formula; theory; remark; bond dissociation energy (BDE) at 0 K [eV]
gas-phase dissociation GeMe3Br → GeMe3 + Br; ωB97M-V//ωB97X-D3(BJ); not checked against measurements; 3.82
gas-phase dissociation GaEt2Cl → GaEtCl + C2H5; r2SCAN-D4//ωB97X-D3(BJ); not checked against measurements; 2.66
gas-phase dissociation GaH3(PMe3) → GaH2(PMe3) + H; PBE0-D3(BJ)//ωB97X-D3(BJ); not checked against measurements; 3.30
the gas-phase dissociation SiMe3(OAc) → SiMe3 + OAc; B2GP-PLYP-D3(BJ)//ωB97X-D3(BJ); not checked against measurements; 5.24